Computed values

compound & symmetry & system & theory & V/N [Å³/atom] \\
\hline
BePb3S3Se & Pmmm & - & DFT-r2SCAN & 24 \\
Ag2CdSiSe3Te & Cm & at 0.5 GPa & DFT-PBEsol & 26 \\
Mg2Hf2SbAs & Cmcm & biaxial ε_∥ = -1%, (001) plane & PET-OMat-S (machine-learned potential) & 22 \\
Zr2Sn2S5Se3 & P3m1 & at 2 gigapascals & r2SCAN+D3(BJ) & 23 \\